Computed values

reaction RuO(Cp)* → Ru(Cp)* + O* on Ru(10-11) by harmonic transition-state theory on rev-vdW-DF2 (remark: this method missed its lab check on barriers) -> base-10 logarithm of the forward reaction rate constant in s⁻¹ at 200 °C 11.2, base-10 logarithm of the forward reaction rate constant in s⁻¹ at 300 °C 11.5, base-10 logarithm of the forward reaction rate constant in s⁻¹ at 400 °C 11.7, log10 of the reverse reaction rate per site in s⁻¹ at unit coverages and 300 °C 6.4
bond scission of adsorbed CH3C(CH)O that gives CH3C(C)O* and H* on molybdenum (110) by harmonic transition-state theory on r2SCAN+rVV10//rev-vdW-DF2 (remark: the same calculation in rev-vdW-DF2 missed its lab check on barriers) -> base-10 logarithm of the forward reaction rate constant in s⁻¹ at 200 °C 6.2, base-10 logarithm of the forward reaction rate constant in s⁻¹ at 300 °C 7.5, base-10 logarithm of the forward reaction rate constant in s⁻¹ at 400 °C 8.3, log10 of the reverse reaction rate per site in s⁻¹ at unit coverages and 300 °C 3.5
RhCl* + * → Rh* + Cl* on Rh(211), with * a surface site by harmonic transition-state theory on rev-vdW-DF2 (remark: this method missed its lab check on barriers) -> base-10 logarithm of the forward reaction rate constant in s⁻¹ at 200 °C 10.4, base-10 logarithm of the forward reaction rate constant in s⁻¹ at 300 °C 10.8, base-10 logarithm of the forward reaction rate constant in s⁻¹ at 400 °C 11.1, log10 of the reverse reaction rate per site in s⁻¹ at unit coverages and 300 °C 10.4